First-principles data

At the HISS level, interstitial O in amorphous InGaZnO4 (at a site where it rests at charge 0 as a peroxide ion, with O bonded to Ga at 1.91 Å, Ga at 2.08 Å, and O bonded to Zn at 2.00 Å, In at 2.17 Å) (remark: a learned potential made the glass; not checked against measurements, and a related check on crystals missed; a single hole may be bound too weakly; one site in one model; includes a lasting rearrangement of the glass; a lower form of another sort isn't counted) shows an effective correlation energy U_eff of -1.11 eV.